Calculated properties

According to r²SCAN+rVV10, HfO₂:Y,F (P21/c monoclinic) with 3.12% cation-site Y and 1.56% anion-site F (zero stress, one Hf₃₁YO₆₃F special quasirandom structure (SQS)) has an effective coordination number of fluorine of 2.9 and a mean bond length of fluorine atoms of 2.184 Å.
According to r²SCAN+rVV10, cation–anion codoped Pca2₁ HfO₂ (Gd on 3.12% of cation sites, F on 1.56% of anion sites) (zero stress, one Hf₃₁GdO₆₃F special quasirandom structure (SQS)) has an effective coordination number of fluorine of 3.0 and a mean bond length of fluorine atoms of 2.197 Å.
According to r²SCAN+rVV10, the nonpolar Pbcn phase of HfO₂ with 3.12% cation-site Al and 1.56% anion-site F substitution (zero stress, one Hf₃₁AlO₆₃F special quasirandom structure (SQS)) has an effective coordination number of fluorine of 2.8 and a mean bond length of fluorine atoms of 2.204 Å.
At the r²SCAN+rVV10 level, P42/nmc-phase ZrO₂ whose cation sites are 3.12% Y and whose anion sites are 1.56% F (zero stress, one Zr₃₁YO₆₃F special quasirandom structure (SQS)) shows an effective coordination number of fluorine of 3.4 and a mean bond length of fluorine atoms of 2.273 Å.
At the r²SCAN+rVV10 level, P42/nmc-phase HfO₂ whose cation sites are 6.25% Y and whose anion sites are 3.12% F (zero stress, one Hf₃₀Y₂O₆₂F₂ special quasirandom structure (SQS)) (remark: the tetragonal cell is distorted, and is tetragonal only on average) shows an effective coordination number of fluorine of 2.5 and a mean bond length of fluorine atoms of 2.178 Å.